Calculated properties

## HfZrO4 (space group Pc), Al on Zr's site next to Al on Zr's site, an ordered alloy
HSE06 results
spin magnetic moment in the -2 charge state: 0 μ_B

## β-Ga2O3 (space group C2/m, No. 12), carbon–iron complex (C_O–Fe_Ga)
HSE06 results
remark: another spin is within 0.1 eV
spin magnetic moment in the -2 charge state: 5 μ_B